Simulation summary

- Sc2Ni3IrSi4 [P4mm]: r2SCAN density ρ 6.66 g/cm^3, signed distance to the hull of all other phases (positive above) 52 meV atom⁻¹, E_coh 5.61 eV/atom, Fermi-level density of states 0.57 per eV per atom
- Li2CdGe [#225]: r2SCAN+rVV10 mean atomic volume 16.0 A^3/atom
- AgCdInS3 [#33], neutral vacancy on the In sublattice (V_{In}): r2SCAN change in net spin moment caused by a single vacancy 1 Bohr magnetons
- W31Zn [#225], dilute Zn dopant: r2SCAN solution energy E_sol of the solute 1.17 eV, dopant solution energy at the solubility limit 1.17 eV, solute misfit volume ΔV -1.7 Å3, binding energy E_bind between a dopant atom and a vacancy 0.32 eV
- SrSc7Cr8Te8O48 [#2]: r2SCAN+U shear modulus 88 GPa, modulus of elasticity in tension 224 GPa
- TaCo2B3 [Pnma], (210) surface: the study of adsorption in HSE06 (starting from r2SCAN's structures) E_ad of H using HSE06 -0.76 eV
- KCrO2 [#194]: r2SCAN+rVV10 E_form -2.21 eV/atom
- BaYZn3GaO7 [#186]: r2SCAN mean atomic volume 13.8 A^3/atom
- ZrNbGa [#194]: r2SCAN+rVV10 incompressibility 145 GPa
- K2Cu2SnTe4(001) surface [#72]: r2SCAN+rVV10 surface energy per unit area 0.32 J/m2
- MgB2C2 [#58]: G₀W₀@r2SCAN calculated G₀W₀ quasiparticle band gap 2.36 eV
- Sr2Zr7O16 [#148]: r2SCAN calculated min. direct gap 4.73 eV
- LiPtIn [#187], neutral vacancy on the Pt sublattice (V_{Pt}), at the Pt-rich extreme: r2SCAN E_form 1.57 eV
- Mg2Sn2AsP3 [C2]: HSE06 with spin-orbit coupling where it matters, at 300 K m*_DOS,h (HSE06) 0.60 m_e
- Ag2GeTe2Se [#36], Zn interstitial (Zn_{i}): the study of a defect in HSE06 (with r2SCAN+rVV10's lattice and size correction) HSE06 donor ionization energy 0.35 eV, min(E_T − E_V, E_C − E_T) for the deepest defect level in HSE06 0.32 eV
- BaAl4Se7 [#7]: PBEsol calculated min. direct gap 2.47 eV
- CaNiGa2(041) surface [#63], spin polarization neglected: r2SCAN surface energy per unit area 1.04 J/m2
- NiV2O6 [P-1], element: O, u: V 3: r2SCAN+U with 3 eV on V surface V_O formation energy 0.90 eV
- Fe4CoGa2 [R-3m], (0001) surface: the study of adsorption in BEEF-vdW (on RPBE's structures) σ_BEEF-vdW(ΔE_ads(O)) 0.20 eV
- Y3Pd2In3 [#63]: r2SCAN mean atomic volume 23.7 A^3/atom
- SrPd3Ga2 [#191]: r2SCAN with the RPA's correction RPA-corrected average energy of a set of vacancies 1.40 eV
- Zn4Te3Se [#25]: HSE06+D3 E_form -0.59 eV/atom
- Zn2SnSiAs4 [#82], Ga incorporated on the Zn sublattice (Ga_{Zn}): the study of a defect (r2SCAN, against HSE06's band edges) defect formation energy E_f (E_F at midgap, most favorable chemical potentials) 0.23 eV
- Zr6ON2 [Pnnm]: r2SCAN incompressibility 164 GPa